LiSrGaP2 in C2/m / r2SCAN shifted to the HSE06 gap / long-wavelength limit of the optical refractive index n∞: 2.91 / ε∞: 8.45 / 589 nm refractive index: 3.28 / long-wavelength refractive-index anisotropy: 0.149 / birefringence Δn at 589 nm: 0.358 / energy at which direct absorption first reaches 1 per micrometre: 1.61 eV